Computed values

We ran r²SCAN on disodium oxide (Na2O) in Pnma, no. 62 and found that its absorption edge at α = 10 μm⁻¹ is 3.548 eV, its R at 589 nm is 7.540 %, its real refractive index (589 nm) is 1.757, its k (589 nm) is 0.000, its real refractive index (193 nm) is 1.796 and its k (193 nm) is 0.541.
We ran HLE16 on GaHNaP in P63mc, no. 186 and found that its absorption edge at α = 10 μm⁻¹ is 3.146 eV, its R at 589 nm is 19.30 %, its real refractive index (589 nm) is 2.567, its k (589 nm) is 0.000, its real refractive index (193 nm) is 1.915 and its k (193 nm) is 1.461.
We ran PBEsol on Al3As7Ga2In2 in R3m, no. 160 and found that its absorption edge at α = 10 μm⁻¹ is 1.861 eV, its R at 589 nm is 40.56 %, its real refractive index (589 nm) is 4.274, its k (589 nm) is 0.975, its real refractive index (193 nm) is 1.040 and its k (193 nm) is 2.524.
When AgCrLiO4 in I-4, no. 82 (+2.4% strain applied along the [001] axis) is calculated with HSE06, the absorption edge at α = 10 μm⁻¹ is 3.502 eV, the R at 589 nm is 11.40 %, the real refractive index (589 nm) is 2.020, the k (589 nm) is 0.000, the real refractive index (193 nm) is 1.935 and the k (193 nm) is 0.693.
We ran r²SCAN on antimony(III) fluoride (SbF3) in P63/mmc, no. 194 and found that its absorption edge at α = 10 μm⁻¹ is 4.712 eV, its R at 589 nm is 12.55 %, its real refractive index (589 nm) is 2.097, its k (589 nm) is 0.000 and its k (193 nm) is 1.096. Measurements on SbF3 (Ama2) find a refractive index of 1.574 (at 589 nm, least principal value).
We ran PBEsol on ordered Mg0.5Zn0.5Ga2O4 in Amm2, no. 38 and found that its absorption edge at α = 10 μm⁻¹ is 3.938 eV, its R at 589 nm is 14.09 %, its real refractive index (589 nm) is 2.202, its k (589 nm) is 0.000, its real refractive index (193 nm) is 2.540 and its k (193 nm) is 0.604. Measurements on Mg0.5Zn0.5Ga2O4 (alloy, spinel, Fd-3m) find a refractive index of 1.935 (single crystal, at 800 nm, ellipsometry).
We ran PBEsol on Ga4TiO8 in C2/m and found that its absorption edge at α = 10 μm⁻¹ is 3.591 eV, its R at 589 nm is 15.12 %, its real refractive index (589 nm) is 2.273, its k (589 nm) is 0.000, its real refractive index (193 nm) is 2.138 and its k (193 nm) is 0.741.
We ran PBEsol on MgPb3S3Se in R3m, no. 160 (biaxially strained by +4.5% in the (0001) plane) and found that its absorption edge at α = 10 μm⁻¹ is 1.770 eV, its R at 589 nm is 47.20 %, its real refractive index (589 nm) is 5.249, its k (589 nm) is 0.846, its real refractive index (193 nm) is 1.243 and its k (193 nm) is 1.595.
When BaAgPS4 in I-4 is calculated with MGGAC, the absorption edge at α = 10 μm⁻¹ is 3.938 eV, the R at 589 nm is 13.02 %, the real refractive index (589 nm) is 2.129, the k (589 nm) is 0.000, the real refractive index (193 nm) is 1.974 and the k (193 nm) is 1.090.
When ordered Sr0.25Ca0.75Po in Pm-3m, no. 221 ((110)-plane biaxial strain: +1.5%, cell clamped out of plane) is calculated with HSE06, the absorption edge at α = 10 μm⁻¹ is 3.213 eV, the R at 589 nm is 22.60 %, the real refractive index (589 nm) is 2.812, the k (589 nm) is 0.004, the real refractive index (193 nm) is 1.839 and the k (193 nm) is 2.260.
We ran HSEsol on cubic GeO3Ti and found that its absorption edge at α = 10 μm⁻¹ is 3.784 eV, its R at 589 nm is 24.61 %, its real refractive index (589 nm) is 2.969, its k (589 nm) is 0.000, its real refractive index (193 nm) is 2.256 and its k (193 nm) is 2.460.
When BiCs6SbTe6 in R3m, no. 160 is calculated with PBEsol, the absorption edge at α = 10 μm⁻¹ is 1.953 eV, the R at 589 nm is 25.87 %, the real refractive index (589 nm) is 2.994, the k (589 nm) is 0.451, the real refractive index (193 nm) is 1.228 and the k (193 nm) is 1.503.
We ran PBEsol on Ti4Co3IrSb4 in P-43m and found that its absorption edge at α = 10 μm⁻¹ is 1.725 eV, its R at 589 nm is 61.81 %, its real refractive index (193 nm) is 1.614 and its k (193 nm) is 2.065.
When Al2SeSCl2 in Pm (+2.4% uniaxial strain along [010]) is calculated with rev-vdW-DF2, the absorption edge at α = 10 μm⁻¹ is 4.165 eV, the R at 589 nm is 14.48 %, the real refractive index (589 nm) is 2.228, the k (589 nm) is 0.000, the real refractive index (193 nm) is 1.885 and the k (193 nm) is 1.492.
We ran PBEsol on scheelite-type hafnium germanate ((110)-plane biaxial strain: +2.4%, cell clamped out of plane) and found that its absorption edge at α = 10 μm⁻¹ is 4.365 eV, its R at 589 nm is 14.98 %, its real refractive index (589 nm) is 2.263, its k (589 nm) is 0.000, its real refractive index (193 nm) is 2.815 and its k (193 nm) is 1.054.
When Al2B6N5P3 in P3m1, no. 156 (+2% strain applied along the [1-100] axis) is calculated with HSE06, the absorption edge at α = 10 μm⁻¹ is 4.283 eV, the R at 589 nm is 19.60 %, the real refractive index (589 nm) is 2.589, the k (589 nm) is 0.011, the real refractive index (193 nm) is 3.268 and the k (193 nm) is 1.062.